Calculated properties

Within r²SCAN, Nb5Al2Sb [I4/mcm] is found to have a mean Bader effective charge QB of Nb of 0.36 e, a mean Bader effective charge QB of Al of -0.27 e and a mean Bader effective charge QB of Sb of -1.27 e. Within r²SCAN, Ru2TaSn [I4/mmm] is found to have a mean Bader effective charge QB of Ru of -0.89 e, a mean Bader effective charge QB of Ta of 1.34 e and a mean Bader effective charge QB of Sn of 0.44 e.